Computed values

Formula & Case & Method & Remark & Result \\
\hline
atomic B on the Si/Ti-terminated Ti5Si3(0001) surface & 2.1 B atoms/nm², most stable site & BEEF-vdW on rescaled rev-vdW-DF2 geometries & the same calculation in rev-vdW-DF2 missed its lab check on pure metals & reaction energy ΔE of BH3(g) → B(ads) + 3/2 H2(g) (ΔE < 0 exothermic) -0.19 eV \\
clean (110) surface of InSb & reaction P2(g) → P2* (adsorption of a growth species), 1.80 nm² slab cell & HSE06-D3(BJ)//r2SCAN+rVV10 & not checked against measurements & adsorption energy E_ads (negative if bound) -1.34 eV \\